Simulation summary

A defect pair of a Ge dopant on a Si site and a P dopant on a Si site in alpha-quartz SiO$_2$ (P3$_2$21) (charge 0, spin 1/2, about C1 symmetry, nucleus: Si with 4 O at 1.60 to 1.62 Å, 3.15 Å from the atom with the most spin) was studied in HSE (remark: this charge is never the stable one; the isotropic part lacks core polarization), where its isotropic part of the ²⁹Si hyperfine tensor equals -15.7 MHz and its A$_{dip}$(²⁹Si) (A∥ = A$_{iso}$ + 2A_dip) equals -1.21 MHz.
Within r2SCAN+rVV10, the perovskite compound SrTiO$_3$ (epitaxial (001) film, -0.5% in-plane biaxial strain, I4cm symmetry) (remark: not checked against measurements) is found to have a strain energy with respect to the stress-free structure of 1.4 meV per formula unit and a mean in-plane stress σ$_∥$ (tension positive) of -1.1 GPa.
Within rev-vdW-DF2, the reaction Hacac* → acac* + H* on Al-terminated θ-CuAl2(001) (Hacac: acetylacetone (enol), acac: acetylacetonate) is found to have a d(O–H) at the transition state for the bond being cleaved of 1.27 Å, an imaginary frequency of the transition state (magnitude, rigid slab) of 1228 1/cm, a net Bader charge on the adsorbate in the activated complex of -2.54 e and a ZPVE correction to the forward barrier height of -0.18 eV.
Within HSE, an interstitial Ti atom in monoclinic GaAl$_7$N$_8$ (Cm) (alloy with ordered site occupancies) (remark: a lower state may be missing; a further charge may be stable; this method missed its lab check) is found to have a most positive stable charge state of 4 e and a lowest stable charge state of -2 e.